Task: estimate the RPBE//rev-vdW-DF2 result for the reaction [CH3][N]1[SiH]2[N]([CH3])[C]12[CH3]* → cyclo[C(CH3)(NCH3)N(CH3)SiH]* on Ni/Si-terminated NiSi(010) (axes b < a < c) (remark: a pose with a barely broken bond is lower; it probably has a faster way to split; further bonds break past the saddle; the top lies below the separated reactants or products).
Answer: activation energy from the adsorbed reactant 0.34 eV

Task: estimate the harmonic transition-state theory on r²SCAN+rVV10//rev-vdW-DF2 result for the reaction CH3OH* → CH3O* + H* on Rh(111) precovered with 1.3 hfac per nm² (1.57 nm² cell, hfac: hexafluoroacetylacetonate) (remark: the same calculation in rev-vdW-DF2 missed its lab check on clean surfaces' barriers; the barrier may be too high, as the path starts above the reactants' lowest state; any barrier to entering the layer is left out; the slab's lower magnetic state isn't used).
Answer: log10(reaction probability per collision from the gas) at 300 °C, site blocking by the layer ignored -2.1